First-principles data

clean (111) surface of platinum, pyridine adsorbed, 1.07 nm² supercell by optB88-vdW//r²SCAN+rVV10 (remark: not checked against measurements; its electronic state is in doubt) → energy change on adsorption of the intact molecule (negative if bound) -1.42 eV
hydroxylated ZrO2(-111) in the monoclinic phase, with 4.5 bridging OH/nm², tricarbonyl(trimethylenemethane)ruthenium adsorbed on a full inhibitor layer of butanal (bound by butanal + H* → C4H9O*; 3.0 per nm²), less one molecule per cell,, 1.33 nm² supercell by ωB97M-V//r²SCAN+rVV10 (remark: not checked against measurements) → energy change on adsorption of the intact molecule (negative if bound) -1.07 eV
methylated a-SiO2 representing SiOCH, with surface densities of 2.8 nm⁻² for Si-CH3 and 1.4 nm⁻² for OH, benzoic acid adsorbed, 1.45 nm² supercell by optB88-vdW//r²SCAN+rVV10 (remark: not checked against measurements; one patch of a glass that a learned potential made; the slab may have a lower form) → energy change on adsorption of the intact molecule (negative if bound) -1.05 eV
amorphous Si3N4 with surface densities of 4.3 NH2 and 4.3 NH per nm², Mo(CO)6 adsorbed, 1.16 nm² supercell by rev-vdW-DF2//r²SCAN+rVV10 (remark: not checked against measurements; one patch of a glass that a learned potential made; the slab has a lower form) → energy change on adsorption of the intact molecule (negative if bound) -0.41 eV